DFT results

Within GGA-PBEsol, a Mg adatom on Mo(110) (remark: the same calculation in r2SCAN+rVV10 missed its lab check on barriers) is found to have an Ea for hopping along the fast-diffusion direction of 0.186 eV.